Calculated properties

formula; case; theory; remark; result
α-cristobalite SiO2(101) with 4.9 Q3 silanols (single Si-OH) per nm²; "reaction O-HfI3* + H2S → O-HfI2(SH)* + HI (co-reactant's ligand exchange; following O-H* + HfI4 → O-HfI3* + HI; the grafted Hf is bonded to one O and one OH of the surface), 1.63 nm² slab cell"; r²SCAN+rVV10; -; "d(H–I) at the TS (bond formed) 2.08 Å; d(Hf–S) at the TS (bond formed) 2.62 Å; d(S–H) at the TS (bond cleaved) 1.50 Å; d(Hf–I) at the TS (bond cleaved) 4.19 Å; lower bound on the imaginary frequency of the transition state 32 cm-1"
hydroxyl-covered α-Al2O3(0001) surface bearing 15.3 bridging OH groups nm⁻²; reaction O-H* + HfI4 → O-HfI3* + HI (first ligand exchange), 1.37 nm² slab cell; r²SCAN+rVV10; -; "d(H–I) at the TS (bond formed) 1.80 Å; d(Hf–O) at the TS (bond formed) 1.99 Å; d(O–H) at the TS (bond cleaved) 1.47 Å; d(Hf–I) at the TS (bond cleaved) 3.87 Å; lower bound on the imaginary frequency of the transition state 568 cm-1"
amorphous WO3 with 4.1 OH/nm² (model of the native oxide on W); reaction O-H* + HfI4 → O-HfI3* + HI, lateral cell area: 1.46 nm²; r²SCAN+rVV10; one patch of a glass that a learned potential made; "dTS(H–I) of the bond formed in the reaction 1.70 Å; dTS(Hf–O) of the bond formed in the reaction 2.15 Å; dTS(O–H) of the bond cleaved in the reaction 1.52 Å; dTS(Hf–I) of the bond cleaved in the reaction 3.17 Å; lower bound on the imaginary frequency of the transition state 147 cm-1; ZPE(TS) − ZPE(separated reactants) -0.12 eV"